compound	symmetry	case	theory	remark	trap level E$_{t}$ − E$_{v}$ (0/+) [eV]	donor ionization energy (0/+) [eV]
Dy2O3	Ia-3, no. 206	Si atom occupying a Dy lattice site, Wyckoff 24d, CN = 6 (O), d_avg = 2.28 Å	DD-RSH-CAM	the host's gap may be too wide; this method missed its lab check; 4f levels left out	5.77	0.96